- copper indium oxide Cu<sub>2</sub>In<sub>2</sub>O<sub>5</sub> in Pna2<sub>1</sub>, no. 33: r²SCAN direction-averaged coefficient of linear thermal expansion (CLTE) at 300 K 5.8 10⁻⁶/K, linear thermal expansivity α averaged over the range 300–1000 K 7.1 10⁻⁶/K, full-QHA average linear expansion coefficient α at 300 K 5.9 10⁻⁶/K, mode-averaged Grüneisen parameter ⟨γ⟩ at T = 300 K 0.89, rate of pressure rise with temperature at constant volume at 300 K 2.5 MPa/K, volumetric expansion from zero-point vibrations relative to the static lattice 0.65 % of volume
- As<sub>2</sub>S<sub>5</sub> in Fdd2, no. 43: r²SCAN powder SHG coefficient 6.68 pm/V, largest nonlinear optical coefficient d with fundamental and second harmonic polarised in the same direction 11.9 pm/V, nonlinear optical Miller delta δ<sub>M</sub> 0.079 pm/V